Calculated properties

Compound  System  Theory  Vacuum level shift relative to the unmodified surface, referenced to the electrostatic potential deep in the slab [eV]
hydroxyl-covered MgO(111) with a starting bridging OH coverage of 13.1 nm⁻², after HCl adsorption to 2.2 nm⁻²  0.92 nm² cell  HSE06//r2SCAN+rVV10  2.69